First-principles data

Within DFT-r2SCAN, a (31$\bar{1}$)-oriented surface of Co$_5$Ir$_2$ in C2/m is found to have a surface energy of 2.2 J/m².

Within DFT-r2SCAN, a (100)-oriented surface of Ni$_8$ZnSi$_2$ in Immm (non-spin-polarized) is found to have a surface energy of 2.2 J/m².

The (110) surface of TaW5 in Cmmm was studied in DFT-r2SCAN, where its surface energy equals 3.8 J/m².

Within DFT-r2SCAN, the (11-24) surface of CaAgP in P63/mmc is found to have a surface energy of 0.8 J/m².

Within r2SCAN+rVV10, a (331)-oriented surface of ordered GaSb$_{0.125}$As$_{0.875}$ in F$\bar{4}$3m (remark: may be polar) is found to have a surface energy of 1.0 J/m².

Within DFT-PBEsol, a (112)-oriented surface of ZrCuGe in Pnma is found to have a surface energy of 1.9 J/m².

Within DFT-r2SCAN, a (0001)-oriented surface of ZrIrAl in P$\bar{6}$2m is found to have a surface energy of 2.0 J/m².

Within DFT-r2SCAN, a (100)-oriented surface of Sr$_3$Zr$_4$Ge(AsO$_4$)$_8$ in Cm is found to have a surface energy of 0.6 J/m².

Within DFT-r2SCAN, the (311) surface of rock-salt CdS in Fm-3m is found to have a surface energy of 0.5 J/m².

A (110)-oriented surface of tetragonal perovskite BTO was studied in DFT-r2SCAN, where its surface energy equals 1.1 J/m².

A (132)-oriented surface of Ga$_2$AlN$_3$ in Imm2 was studied in DFT-PBEsol, where its surface energy equals 2.1 J/m².

Within DFT-r2SCAN, the (10-10) surface of Ti6AlSn in P-6m2 is found to have a surface energy of 1.9 J/m².

Within DFT-r2SCAN, the (101) surface of Cu16HgZn7Ge8S32 in P-42m is found to have a surface energy of 0.6 J/m².

A (10$\bar{1}$1)-oriented surface of Na$_6$PdSn$_2$ in R$\bar{3}$m was studied in DFT-r2SCAN, where its surface energy equals 0.3 J/m².

Within DFT-r2SCAN, a (10$\bar{1}$4)-oriented surface of ScTiNi$_2$Sn$_2$ in R3m (non-spin-polarized) is found to have a surface energy of 1.6 J/m².

A (01$\bar{1}$2)-oriented surface of Mn$_3$Pd$_5$Sn$_2$ in R$\bar{3}$m was studied in DFT-r2SCAN, where its surface energy equals 1.3 J/m².

A (301)-oriented surface of SbAs$_3$Te$_6$ in P2$_1$/m was studied in r2SCAN+rVV10, where its surface energy equals 0.2 J/m².

Within DFT-r2SCAN, a (112)-oriented surface of BaIn$_2$ in Imma is found to have a surface energy of 0.6 J/m².

Within rev-vdW-DF2, a (10$\bar{1}$0)-oriented surface of 1T-molybdenum disulphide (remark: perhaps lowered by a distortion) is found to have a surface energy of 0.4 J/m².

Within r2SCAN+rVV10, a (010)-oriented surface of Zr$_2$TiN$_2$ in C2/m is found to have a surface energy of 1.9 J/m².

Within DFT-r2SCAN, a (110)-oriented surface of Ba$_3$Sn$_5$ in Cmcm is found to have a surface energy of 0.5 J/m².

A (001)-oriented surface of Sc$_4$ZrN$_5$ in I4/mmm was studied in DFT-r2SCAN, where its surface energy equals 1.5 J/m².

A (001)-oriented surface of LiV$_2$N$_3$ in Cmcm was studied in DFT-PBEsol, where its surface energy equals 0.7 J/m².

A (041)-oriented surface of La$_2$Ni$_2$Ag in Cmmm (non-spin-polarized) was studied in DFT-r2SCAN, where its surface energy equals 0.9 J/m².

A (10$\bar{1}$)-oriented surface of Ni$_2$Co$_3$O$_8$ in C2/m was studied in DFT-r2SCAN, where its surface energy equals 1.1 J/m².

Within r2SCAN+rVV10, a (110)-oriented surface of BeCdGe$_2$As$_4$ in I$\bar{4}$ is found to have a surface energy of 0.8 J/m².

Within DFT-r2SCAN, the (0001) surface of Ca2Au6Sb in P-3m1 is found to have a surface energy of 0.6 J/m².

A (100)-oriented surface of OsGa$_3$ in P4$_2$/mnm was studied in r2SCAN+rVV10 (remark: may be polar), where its surface energy equals 1.9 J/m².

Within r2SCAN+rVV10, a (041)-oriented surface of ScTe$_5$ in Cmcm is found to have a surface energy of 0.2 J/m².

Within DFT-r2SCAN, the (010) surface of Zr3GeC in Cmcm is found to have a surface energy of 1.9 J/m².

Within DFT-PBEsol, a (10$\bar{1}$0)-oriented surface of NbS (niobium monosulfide) in P$\bar{6}$m2 is found to have a surface energy of 1.4 J/m².

Within DFT-r2SCAN, the (40-1) surface of Bi12CoIn3O28 in C2 (no spin) (remark: may be polar) is found to have a surface energy of 0.7 J/m².